Formula; Case; Theory; Remark; Stable charge from the valence band maximum to the conduction band minimum of Si0.75Ge0.25 [e]
Sn on Si's site near the interface of SiO2 on Si0.75Ge0.25(001) strained to Si; interface 1, depth 1.1 Å into a-SiO2, 4 oxygen neighbors; HISS; "one site in one model; shallow levels aren't counted"; 0.00
regular Hf atom (as a self-trapping site) near the interface of HfO2/SiO2 on Si0.75Ge0.25(001) strained to Si; a-HfO2 region, 2.8 Å from interface 3 (second interface of SiO2 with HfO2), 5-fold coordinated to O; HISS; "one site in one model; shallow levels aren't counted"; 0.00
N on Si's site with added H near the interface of pseudomorphic Si0.75Ge0.25 on Si(001); 3.1 Å into the Si0.75Ge0.25 from interface 1; HSE06 hybrid DFT; "one site in one model; shallow levels aren't counted"; 0.00